{"compound": "rhombohedral Sb", "space_group": "R-3m", "system": "+0.5% biaxial strain in the (0001) plane", "method": "RPBE", "remark": "doubtful: the k-mesh, or the interpolation on it, may be too coarse", "density of states within about 0.2 eV of the Fermi level [states/eV per atom]": 0.066}
{"compound": "orthorhombic HfZr2TiO8", "space_group": "C222", "system": "-2% strain applied along the [100] axis", "method": "rev-vdW-DF2", "electron effective mass [electron masses]": 0.85}
{"compound": "trigonal ordered In0.75Ga0.25Se", "space_group": "P3m1", "method": "r²SCAN+D3(BJ)", "electron effective mass [electron masses]": 0.11}
{"compound": "YPbNI2", "space_group": "P-6m2", "method": "rVV10", "remark": "without LO-TO splitting", "highest zone-center phonon [cm⁻¹]": 435}
{"compound": "rhombohedral AgAsO3", "space_group": "R3m", "method": "SevenNet-l3i5 (machine-learned potential)", "lowest optical phonon at the zone centre (negative if imaginary) [cm⁻¹]": -123.4}
{"compound": "zincblende GaN", "space_group": "F-43m", "system": "under uniaxial strain of +2.25% in the [111] direction, other dimensions fixed", "method": "GW (G0W0@LDA)", "calculated band gap [eV]": 2.5, "expt.": "unstrained GaN (zincblende, F-43m): band gap 3.28 eV"}
{"compound": "orthorhombic AgCu3O2", "space_group": "Cmce", "system": "+1% strain applied along the [100] axis", "method": "PBEsol0", "calculated band gap [eV]": 2.6}
{"compound": "rhombohedral Li4Cr3ZnO8", "space_group": "R-3m", "method": "r²SCAN", "magnetic moment [μB per atom]": 0.5}